Relaxed structures from a DFT study of interstitial H in amorphous InGaZnO4 of low density (5.53 g/cm³)

They can include metastable forms and reference structures, such as a clean host or a free molecule. Learned potentials proposed many of the starting structures, and made any amorphous part.

A periodic cell (Ga24HIn24O96Zn24, charge +1), relaxed in r2SCAN:
169
Lattice="13.0894 0 0 0 13.0894 0 0 0 13.0894" pbc="T T T"
In 1.11 0.235 0.124
Ga 4.02 0.812 0.121
O 7.671 2.271 0.097
Ga 9.444 2.495 0.084
O 8.022 9.536 0.144
Zn 3.657 4.102 0.216
O 9.793 6.932 0.24
O 9.696 4.334 0.291
In 9.745 10.793 0.332
O 11.615 11.992 0.314
In 13.016 10.286 0.485
O 4.685 2.437 0.666
O 1.81 3.569 0.709
Zn 11.515 7.575 0.797
O 4.3 10.446 0.835
O 13.042 6.187 0.94
O 5.351 7.96 0.996
Zn 5.806 11.677 1.058
Ga 6.418 2.103 1.321
O 1.519 8.921 1.285
O 2.946 0.027 1.425
Zn 2.616 11.002 1.415
O 10.414 1.839 1.496
O 11.27 9.453 1.478
Zn 7.255 8.589 1.572
O 0.127 1.119 1.687
O 4.187 5.252 1.932
O 6.172 0.36 2.045
In 9.306 5.701 1.953
Ga 5.585 6.443 2.048
O 0.83 11.456 2.014
O 9.285 12.036 1.978
Ga 1.079 2.628 2.139
O 7.428 6.637 2.094
In 11.217 0.007 2.181
Zn 4.733 9.303 2.442
O 6.57 10.421 2.398
O 12.733 3.68 2.715
O 6.095 3.179 2.827
Ga 11.041 2.88 2.882
Zn 4.099 3.447 2.898
O 11.027 6.846 2.93
In 12.913 5.722 2.984
Ga 8.084 11.259 3.089
Zn 1.663 8.642 3.187
O 2.506 2.345 3.271
Zn 2.745 0.428 3.371
O 9.892 4.225 3.354
O 3.132 9.901 3.352
In 11.14 9.668 3.532
O 4.892 7.409 3.626
O 9.028 9.78 3.622
Zn 3.311 6.151 3.743
O 1.508 6.77 3.669
O 11.673 11.693 3.737
Ga 5.897 0.183 3.809
Ga 0.394 11.446 3.755
O 11.261 1.367 3.939
O 0.304 9.637 4.388
O 4.282 12.714 4.37
O 7.373 12.306 4.496
Ga 6.632 3.214 4.555
O 3.728 4.41 4.621
O 1.661 12.324 4.701
Ga 10.958 6.754 4.835
O 8.284 2.494 4.966
O 7.488 7.724 4.995
O 5.897 1.571 5.149
O 12.446 5.71 5.126
In 3.523 10.856 5.119
Ga 5.709 8.109 5.155
Ga 8.824 8.919 5.24
O 10.682 8.533 5.279
In 9.498 4.021 5.54
O 6.414 4.761 5.455
O 9.471 6.032 5.532
O 5.383 9.888 5.457
Ga 11.31 1.229 5.755
Zn 1.192 6.332 5.798
Zn 2.621 3.387 5.873
In 7.969 0.722 5.969
Ga 4.642 5.329 6.043
O 3.105 6.585 6.037
O 11.129 3.039 6.199
Ga 0.767 9.552 6.222
Zn 6.772 10.977 6.195
O 2.651 1.597 6.399
O 9.889 0.293 6.493
In 4.518 0.793 6.555
In 7.585 6.212 6.563
O 5.536 6.941 6.646
O 2.582 9.598 6.581
O 8.339 10.015 6.586
In 1.398 12.988 6.731
O 12.738 0.941 6.831
O 0.325 7.871 6.767
O 1.301 4.518 6.923
O 3.433 12.118 6.936
O 6.445 12.726 7.065
O 0.119 10.984 7.234
O 4.175 4.136 7.346
In 12.435 4.11 7.294
Zn 3.761 7.627 7.523
O 8.614 4.482 7.582
Ga 12.183 7.582 8.03
O 11.565 5.858 8.074
O 8.439 7.319 8.088
Zn 8.88 9.2 8.267
Zn 9.564 0.23 8.443
Zn 2.559 4.688 8.439
In 3.533 10.692 8.38
O 8.018 1.422 8.547
O 11.018 8.942 8.514
O 4.718 9.052 8.493
In 11.485 11.128 8.475
H 1.053 10.156 8.622
O 4.946 1.352 8.672
O 9.38 11.28 8.749
Ga 6.519 0.371 8.824
O 1.385 0.193 8.924
Zn 12.757 1.202 8.861
In 9.635 5.89 8.912
Zn 4.901 3.409 9.009
O 12.232 3.036 9.131
Zn 8.079 3.339 9.103
O 2.86 6.546 9.164
O 11.245 0.064 9.31
O 1.735 10.015 9.322
O 3.048 3.28 9.694
O 0.03 7.529 9.698
In 2.996 1.234 9.864
O 6.459 4.078 9.851
Zn 1.882 8.145 9.883
Ga 5.825 8.709 9.931
O 7.643 9.129 10.037
O 3.578 12.074 10.022
O 6.571 12.103 10.017
O 9.598 4.249 10.32
O 5.369 7.001 10.416
O 12.367 10.8 10.351
Ga 11.21 3.292 10.636
Zn 13.07 5.858 10.579
In 8.384 11.073 10.574
In 1.128 11.824 10.551
O 10.242 6.916 10.708
In 11.592 8.803 10.677
Ga 6.218 5.451 11.046
Ga 3.517 6.329 10.958
Ga 5.057 11.72 11.085
O 5.234 9.905 11.22
O 0.074 0.446 11.379
O 9.946 9.707 11.502
In 11.16 13.016 11.495
O 12.131 4.592 11.589
O 2.946 8.047 11.633
O 10.496 1.972 11.688
O 1.663 5.774 11.681
O 7.797 6.106 11.696
In 8.583 8.095 11.808
O 2.744 1.002 11.917
O 4.544 5.104 11.904
Ga 9.626 5.495 11.943
O 9.236 12.317 11.935
O 12.692 8.476 12.411
O 1.483 11.302 12.524
O 5.325 12.741 12.567
Zn 4.365 8.969 12.682
Zn 0.462 4.537 12.915
In 1.377 7.433 13.004

A periodic cell (Ga24HIn24O96Zn24, charge +1), relaxed in HSE06:
169
Lattice="13.0894 0 0 0 13.0894 0 0 0 13.0894" pbc="T T T"
In 1.111 0.238 0.106
Ga 4.012 0.807 0.099
O 7.675 2.254 0.128
Ga 9.439 2.493 0.092
O 8.056 9.509 0.148
Zn 3.683 4.1 0.225
O 9.788 6.918 0.229
O 9.672 4.333 0.276
In 9.739 10.795 0.319
O 11.597 11.989 0.312
In 12.998 10.295 0.5
O 4.694 2.421 0.635
O 1.824 3.569 0.703
Zn 11.498 7.574 0.822
O 4.289 10.448 0.841
O 13.06 6.203 0.948
O 5.352 7.964 1.021
Zn 5.786 11.684 1.052
Ga 6.403 2.09 1.326
O 1.499 8.938 1.286
O 2.939 0.026 1.402
Zn 2.597 11 1.397
O 10.427 1.843 1.492
O 11.266 9.461 1.5
Zn 7.256 8.579 1.565
O 0.13 1.127 1.654
O 4.208 5.246 1.946
In 9.3 5.678 1.938
O 6.163 0.352 2.05
O 0.818 11.461 2.019
O 9.292 12.029 1.968
Ga 1.084 2.629 2.12
Ga 5.59 6.448 2.068
O 7.432 6.616 2.091
In 11.216 0.014 2.168
Zn 4.73 9.316 2.446
O 6.574 10.423 2.381
O 12.743 3.689 2.696
O 6.076 3.142 2.847
Ga 11.056 2.884 2.875
Zn 4.088 3.458 2.929
O 11.014 6.789 2.89
In 12.931 5.725 2.98
Ga 8.074 11.272 3.069
Zn 1.645 8.659 3.191
O 2.502 2.338 3.251
O 9.877 4.2 3.341
Zn 2.745 0.425 3.356
O 3.131 9.901 3.363
In 11.117 9.725 3.536
O 4.902 7.401 3.645
O 9.019 9.813 3.637
O 1.517 6.779 3.662
O 11.676 11.721 3.729
Ga 5.888 0.183 3.811
Zn 3.316 6.159 3.761
Ga 0.394 11.458 3.759
O 11.277 1.376 3.932
O 0.287 9.66 4.395
O 4.277 12.706 4.359
O 7.372 12.313 4.481
Ga 6.624 3.205 4.567
O 3.711 4.415 4.644
O 1.652 12.337 4.707
Ga 10.945 6.745 4.789
O 8.272 2.501 4.995
O 7.486 7.719 5.002
O 12.454 5.747 5.092
In 3.524 10.859 5.116
O 5.896 1.558 5.157
Ga 5.71 8.105 5.172
O 10.669 8.522 5.221
Ga 8.818 8.917 5.227
In 9.514 4.01 5.531
O 6.406 4.75 5.467
O 9.474 6.013 5.509
O 5.378 9.882 5.465
Ga 11.332 1.245 5.747
Zn 1.191 6.352 5.809
In 7.983 0.706 5.94
Zn 2.621 3.402 5.931
Ga 4.641 5.328 6.052
O 3.112 6.591 6.063
O 11.162 3.061 6.176
Ga 0.748 9.573 6.226
Zn 6.774 10.969 6.201
O 2.675 1.596 6.408
O 9.896 0.332 6.482
In 7.599 6.197 6.549
In 4.531 0.786 6.563
O 2.555 9.65 6.57
O 8.334 9.993 6.584
O 5.552 6.929 6.653
In 1.413 13.004 6.728
O 12.753 0.947 6.827
O 0.321 7.891 6.778
O 3.447 12.125 6.932
O 1.281 4.527 6.959
O 6.48 12.734 7.059
O 0.09 10.991 7.239
In 12.43 4.096 7.335
O 4.168 4.153 7.364
O 8.634 4.48 7.575
Zn 3.801 7.574 7.582
Ga 12.19 7.578 8.041
O 11.574 5.854 8.083
O 8.445 7.29 8.076
Zn 8.883 9.173 8.259
Zn 9.579 0.232 8.428
In 3.518 10.69 8.36
Zn 2.56 4.683 8.468
O 11.016 8.926 8.519
O 4.711 9.064 8.505
In 11.481 11.11 8.486
O 8.035 1.421 8.582
H 1.054 10.157 8.629
O 4.963 1.337 8.665
O 9.391 11.277 8.73
Ga 6.541 0.372 8.82
O 1.39 0.174 8.928
Zn 12.75 1.178 8.862
In 9.645 5.885 8.906
Zn 4.898 3.388 9.015
O 12.209 3.012 9.137
Zn 8.078 3.345 9.1
O 2.86 6.548 9.194
O 11.245 0.041 9.322
O 1.739 10.02 9.319
O 3.047 3.238 9.686
O 0.025 7.532 9.711
O 6.455 4.092 9.842
In 3.002 1.204 9.855
Zn 1.874 8.154 9.908
Ga 5.827 8.723 9.934
O 7.648 9.129 10.032
O 3.606 12.067 9.996
O 6.594 12.104 10.011
O 9.605 4.26 10.32
O 12.378 10.764 10.332
O 5.362 7.019 10.419
In 8.403 11.068 10.545
Ga 11.208 3.295 10.65
Zn 13.067 5.866 10.599
In 1.098 11.816 10.55
O 10.236 6.912 10.701
In 11.588 8.796 10.682
Ga 6.21 5.465 11.03
Ga 3.514 6.351 10.983
Ga 5.074 11.721 11.064
O 5.255 9.912 11.229
O 0.056 0.426 11.379
O 9.946 9.706 11.488
In 11.144 13.033 11.503
O 12.155 4.572 11.587
O 10.486 1.975 11.694
O 1.659 5.809 11.695
O 7.786 6.122 11.683
O 2.942 8.06 11.656
In 8.598 8.096 11.799
O 2.735 0.983 11.897
O 4.546 5.118 11.9
Ga 9.598 5.498 11.935
O 9.241 12.296 11.916
O 12.672 8.491 12.424
O 1.451 11.307 12.52
O 5.313 12.736 12.55
Zn 4.381 8.977 12.688
Zn 0.48 4.556 12.925
In 1.356 7.462 13.008
